Computed values

When the gas-phase reaction BiMe2(OEt) → BiMe2 + OEt is calculated with a collision-limit estimate on ωB97M-V//PBE0-D3(BJ) (remark: not checked against measurements), the upper-bound log10 k(p→∞) at 200 °C, with k in s⁻¹ is -7.6, the upper-bound log10 k(p→∞) at 300 °C, with k in s⁻¹ is -2.9 and the upper-bound log10 k(p→∞) at 400 °C, with k in s⁻¹ is 0.4. We ran a collision-limit estimate on PBE0-D3(BJ) on the gas-phase reaction GeCl(OiPr)3 → Ge(OiPr)3 + Cl (remark: not checked against measurements) and found that its upper-bound log10 k(p→∞) at 200 °C, with k in s⁻¹ is -27.1, its upper-bound log10 k(p→∞) at 300 °C, with k in s⁻¹ is -19.3 and its upper-bound log10 k(p→∞) at 400 °C, with k in s⁻¹ is -13.8. We ran a collision-limit estimate on ωB97M(2)//PBE0-D3(BJ) on the gas-phase reaction TiCp2(NEtMe)2 → TiCp2(NEtMe) + NEtMe (remark: not checked against measurements) and found that its upper-bound log10 k(p→∞) at 200 °C, with k in s⁻¹ is -1.0, its upper-bound log10 k(p→∞) at 300 °C, with k in s⁻¹ is 2.8 and its upper-bound log10 k(p→∞) at 400 °C, with k in s⁻¹ is 5.5. When the gas-phase reaction GeF4(SMe2) → GeF4 + Me2S is calculated with a collision-limit estimate on ωB97M-V//PBE0-D3(BJ) (remark: not checked against measurements), the upper-bound log10 k(p→∞) at 200 °C, with k in s⁻¹ is 12.7. When the gas-phase reaction Cu(nacnac)(PF3) → Cu(nacnac) + PF3 (nacnac: N,N'-dimethyl-2,4-pentanediiminato) is calculated with a collision-limit estimate on ωB97M-V//PBE0-D3(BJ) (remark: not checked against measurements), the upper-bound log10 k(p→∞) at 200 °C, with k in s⁻¹ is 5.6, the upper-bound log10 k(p→∞) at 300 °C, with k in s⁻¹ is 7.8 and the upper-bound log10 k(p→∞) at 400 °C, with k in s⁻¹ is 9.4. We ran a collision-limit estimate on ωB97M(2)//PBE0-D3(BJ) on the gas-phase reaction BiI3 → BiI2 + I (remark: not checked against measurements) and found that its upper-bound log10 k(p→∞) at 200 °C, with k in s⁻¹ is -3.2, its upper-bound log10 k(p→∞) at 300 °C, with k in s⁻¹ is 0.4 and its upper-bound log10 k(p→∞) at 400 °C, with k in s⁻¹ is 2.8. When the gas-phase reaction TiI2 → TiI + I is calculated with a collision-limit estimate on PBE0-D3(BJ) (remark: not checked against measurements), the upper-bound log10 k(p→∞) at 200 °C, with k in s⁻¹ is -21.4, the upper-bound log10 k(p→∞) at 300 °C, with k in s⁻¹ is -14.8 and the upper-bound log10 k(p→∞) at 400 °C, with k in s⁻¹ is -10.2. We ran a collision-limit estimate on ωB97M-V//PBE0-D3(BJ) on the gas-phase reaction [MoI5]2 → 2 MoI5 (remark: not checked against measurements; spin-contaminated; a ground state's spin is unsure; at the collision or kT/h limit) and found that its upper-bound log10 k(p→∞) at 200 °C, with k in s⁻¹ is 13.0. When the gas-phase reaction Fe(C6H6)(C4H6) → Fe(C6H6) + butadiene (C4H6: butadiene) is calculated with a collision-limit estimate on PBE0-D3(BJ) (remark: not checked against measurements; the functionals disagree widely), the upper-bound log10 k(p→∞) at 200 °C, with k in s⁻¹ is -2.8, the upper-bound log10 k(p→∞) at 300 °C, with k in s⁻¹ is 1.2 and the upper-bound log10 k(p→∞) at 400 °C, with k in s⁻¹ is 4.0. We ran a collision-limit estimate on r2SCAN-D4//PBE0-D3(BJ) on the gas-phase reaction RhCp(CO)(NCMe) → RhCp(NCMe) + CO (NCMe: acetonitrile) (remark: not checked against measurements) and found that its upper-bound log10 k(p→∞) at 200 °C, with k in s⁻¹ is -7.7, its upper-bound log10 k(p→∞) at 300 °C, with k in s⁻¹ is -3.1 and its upper-bound log10 k(p→∞) at 400 °C, with k in s⁻¹ is 0.1. When the gas-phase reaction [Ga(OH)3]2 → 2 Ga(OH)3 is calculated with a collision-limit estimate on ωB97M(2)//PBE0-D3(BJ) (remark: not checked against measurements), the upper-bound log10 k(p→∞) at 200 °C, with k in s⁻¹ is -1.8, the upper-bound log10 k(p→∞) at 300 °C, with k in s⁻¹ is 1.6 and the upper-bound log10 k(p→∞) at 400 °C, with k in s⁻¹ is 4.0. We ran a collision-limit estimate on PBE0-D3(BJ) on the gas-phase reaction [Mo(OiPr)4]2 → 2 Mo(OiPr)4 (remark: not checked against measurements; a ground state's spin is unsure) and found that its upper-bound log10 k(p→∞) at 200 °C, with k in s⁻¹ is 2.9, its upper-bound log10 k(p→∞) at 300 °C, with k in s⁻¹ is 6.4 and its upper-bound log10 k(p→∞) at 400 °C, with k in s⁻¹ is 8.7. We ran a collision-limit estimate on ωB97M(2)//PBE0-D3(BJ) on the gas-phase reaction [MgH2]2 → 2 MgH2 (remark: not checked against measurements) and found that its upper-bound log10 k(p→∞) at 200 °C, with k in s⁻¹ is 1.8, its upper-bound log10 k(p→∞) at 300 °C, with k in s⁻¹ is 4.3 and its upper-bound log10 k(p→∞) at 400 °C, with k in s⁻¹ is 5.9. We ran a collision-limit estimate on r2SCAN-D4//PBE0-D3(BJ) on the gas-phase reaction Cd(OH)2 → Cd(OH) + OH (remark: not checked against measurements) and found that its upper-bound log10 k(p→∞) at 200 °C, with k in s⁻¹ is -18.8, its upper-bound log10 k(p→∞) at 300 °C, with k in s⁻¹ is -12.5 and its upper-bound log10 k(p→∞) at 400 °C, with k in s⁻¹ is -8.1. We ran a collision-limit estimate on ωB97M-V//PBE0-D3(BJ) on the gas-phase reaction Ru(cod)(CO)3 → Ru(CO)3 + cod (cod: 1,5-cyclooctadiene) (remark: not checked against measurements) and found that its upper-bound log10 k(p→∞) at 200 °C, with k in s⁻¹ is -6.5, its upper-bound log10 k(p→∞) at 300 °C, with k in s⁻¹ is -1.8 and its upper-bound log10 k(p→∞) at 400 °C, with k in s⁻¹ is 1.5. We ran a collision-limit estimate on r2SCAN-D4//PBE0-D3(BJ) on the gas-phase reaction GeMe3(CH2Ph) → GeMe3 + CH2Ph (remark: not checked against measurements) and found that its upper-bound log10 k(p→∞) at 200 °C, with k in s⁻¹ is -9.1, its upper-bound log10 k(p→∞) at 300 °C, with k in s⁻¹ is -4.0 and its upper-bound log10 k(p→∞) at 400 °C, with k in s⁻¹ is -0.5. When the gas-phase reaction TaF5(SMe2) → TaF5 + Me2S is calculated with a collision-limit estimate on PBE0-D3(BJ) (remark: not checked against measurements), the upper-bound log10 k(p→∞) at 200 °C, with k in s⁻¹ is 7.7, the upper-bound log10 k(p→∞) at 300 °C, with k in s⁻¹ is 9.5 and the upper-bound log10 k(p→∞) at 400 °C, with k in s⁻¹ is 10.7. When the gas-phase reaction GeMeF3 → GeMeF2 + F is calculated with a collision-limit estimate on CCSD(T)//PBE0-D3(BJ) (remark: not checked against measurements), the upper-bound log10 k(p→∞) at 200 °C, with k in s⁻¹ is -42.3, the upper-bound log10 k(p→∞) at 300 °C, with k in s⁻¹ is -31.8 and the upper-bound log10 k(p→∞) at 400 °C, with k in s⁻¹ is -24.4. When the gas-phase reaction BMe2(SiMe3) → BMe2 + SiMe3 is calculated with a collision-limit estimate on CCSD(T)//PBE0-D3(BJ) (remark: not checked against measurements), the upper-bound log10 k(p→∞) at 200 °C, with k in s⁻¹ is -20.2, the upper-bound log10 k(p→∞) at 300 °C, with k in s⁻¹ is -13.4 and the upper-bound log10 k(p→∞) at 400 °C, with k in s⁻¹ is -8.6. When the gas-phase reaction Zr(OMe)4(thf) → Zr(OMe)4 + THF (thf: tetrahydrofuran) is calculated with a collision-limit estimate on r2SCAN-D4//PBE0-D3(BJ) (remark: not checked against measurements), the upper-bound log10 k(p→∞) at 200 °C, with k in s⁻¹ is 12.7. When the gas-phase reaction InCl2(hfac) → InCl2 + hfac (hfac: hexafluoroacetylacetonato) is calculated with a collision-limit estimate on CCSD(T)//PBE0-D3(BJ) (remark: not checked against measurements), the upper-bound log10 k(p→∞) at 200 °C, with k in s⁻¹ is -19.7, the upper-bound log10 k(p→∞) at 300 °C, with k in s⁻¹ is -12.6 and the upper-bound log10 k(p→∞) at 400 °C, with k in s⁻¹ is -7.6. We ran a collision-limit estimate on PBE0-D3(BJ) on the gas-phase reaction Hf(tBu)(NMe2)3 → Hf(NMe2)3 + tBu (remark: not checked against measurements) and found that its upper-bound log10 k(p→∞) at 200 °C, with k in s⁻¹ is -8.5, its upper-bound log10 k(p→∞) at 300 °C, with k in s⁻¹ is -3.5 and its upper-bound log10 k(p→∞) at 400 °C, with k in s⁻¹ is 0.1. When the gas-phase reaction Si(CH2SiMe3)Cl3 → SiCl3 + CH2SiMe3 is calculated with a collision-limit estimate on ωB97M(2)//PBE0-D3(BJ) (remark: not checked against measurements), the upper-bound log10 k(p→∞) at 200 °C, with k in s⁻¹ is -24.2, the upper-bound log10 k(p→∞) at 300 °C, with k in s⁻¹ is -16.4 and the upper-bound log10 k(p→∞) at 400 °C, with k in s⁻¹ is -10.9. When the gas-phase reaction Zr(NMe2)3(SMe) → Zr(NMe2)3 + SMe is calculated with a collision-limit estimate on r2SCAN-D4//PBE0-D3(BJ) (remark: not checked against measurements), the upper-bound log10 k(p→∞) at 200 °C, with k in s⁻¹ is -21.4, the upper-bound log10 k(p→∞) at 300 °C, with k in s⁻¹ is -14.4 and the upper-bound log10 k(p→∞) at 400 °C, with k in s⁻¹ is -9.5. When the gas-phase reaction AuMe3(NMe3) → AuMe3 + NMe3 is calculated with a collision-limit estimate on CCSD(T)//PBE0-D3(BJ) (remark: not checked against measurements), the upper-bound log10 k(p→∞) at 200 °C, with k in s⁻¹ is 5.3, the upper-bound log10 k(p→∞) at 300 °C, with k in s⁻¹ is 7.6 and the upper-bound log10 k(p→∞) at 400 °C, with k in s⁻¹ is 9.2. We ran a collision-limit estimate on CCSD(T)//PBE0-D3(BJ) on the gas-phase reaction [Pb(OH)2]2 → 2 Pb(OH)2 (remark: not checked against measurements) and found that its upper-bound log10 k(p→∞) at 200 °C, with k in s⁻¹ is 0.3, its upper-bound log10 k(p→∞) at 300 °C, with k in s⁻¹ is 3.5 and its upper-bound log10 k(p→∞) at 400 °C, with k in s⁻¹ is 5.8. We ran a collision-limit estimate on r2SCAN-D4//PBE0-D3(BJ) on the gas-phase reaction SiEt(NMe2)3 → SiEt(NMe2)2 + NMe2 (remark: not checked against measurements) and found that its upper-bound log10 k(p→∞) at 200 °C, with k in s⁻¹ is -19.9, its upper-bound log10 k(p→∞) at 300 °C, with k in s⁻¹ is -12.9 and its upper-bound log10 k(p→∞) at 400 °C, with k in s⁻¹ is -8.0. We ran a collision-limit estimate on PBE0-D3(BJ) on the gas-phase reaction ScI → Sc + I (remark: not checked against measurements; a ground state's spin is unsure) and found that its upper-bound log10 k(p→∞) at 200 °C, with k in s⁻¹ is -18.5, its upper-bound log10 k(p→∞) at 300 °C, with k in s⁻¹ is -12.6 and its upper-bound log10 k(p→∞) at 400 °C, with k in s⁻¹ is -8.5. When the gas-phase reaction MoO2 → MoO + O is calculated with a collision-limit estimate on ωB97M-V//PBE0-D3(BJ) (remark: not checked against measurements), the upper-bound log10 k(p→∞) at 200 °C, with k in s⁻¹ is -51.1, the upper-bound log10 k(p→∞) at 300 °C, with k in s⁻¹ is -39.2 and the upper-bound log10 k(p→∞) at 400 °C, with k in s⁻¹ is -30.9. We ran a collision-limit estimate on r2SCAN-D4//PBE0-D3(BJ) on the gas-phase reaction [BaI2]2 → 2 BaI2 (remark: not checked against measurements) and found that its upper-bound log10 k(p→∞) at 200 °C, with k in s⁻¹ is -3.0, its upper-bound log10 k(p→∞) at 300 °C, with k in s⁻¹ is 1.1 and its upper-bound log10 k(p→∞) at 400 °C, with k in s⁻¹ is 3.9. We ran a collision-limit estimate on CCSD(T)//PBE0-D3(BJ) on the gas-phase reaction ScCl2(NHMe) → ScCl2 + NHMe (remark: not checked against measurements) and found that its upper-bound log10 k(p→∞) at 200 °C, with k in s⁻¹ is -26.2, its upper-bound log10 k(p→∞) at 300 °C, with k in s⁻¹ is -18.4 and its upper-bound log10 k(p→∞) at 400 °C, with k in s⁻¹ is -12.9. We ran a collision-limit estimate on r2SCAN-D4//PBE0-D3(BJ) on the gas-phase reaction TaCl5(thf) → TaCl5 + THF (thf: tetrahydrofuran) (remark: not checked against measurements) and found that its upper-bound log10 k(p→∞) at 200 °C, with k in s⁻¹ is 8.2, its upper-bound log10 k(p→∞) at 300 °C, with k in s⁻¹ is 10.0 and its upper-bound log10 k(p→∞) at 400 °C, with k in s⁻¹ is 11.3.